At the vdW-DF-C09 level, IrAsS in Pmn2_1 shows an effective mass of electrons of 0.52 m_e.
At the rev-vdW-DF2 level, C10H6Br2AuI4N2 in P-1 (remark: doubtful: the average over energy may be far from the value at the Fermi level itself, and can even change the other way) shows a density of states within about 0.4 eV of the Fermi energy of 0.112 states/eV per atom.